Calculated properties

CoPtP (space group P4/nmm), (100) surface, no spin / r2SCAN (remark: perhaps lowered by a distortion) / surface energy: 1.49 J/m²
HfW₂B₃(0 0 1) slab (space group Cmcm, no. 63) / r2SCAN / surface energy: 3.18 J/m²
Co₂MnN₃(1 0 1) slab (space group Imm2, no. 44) / r2SCAN / surface energy: 1.38 J/m²
SiB4CP4 (space group Cm), (101) surface / r2SCAN+rVV10 (remark: may be polar) / surface energy: 2.94 J/m²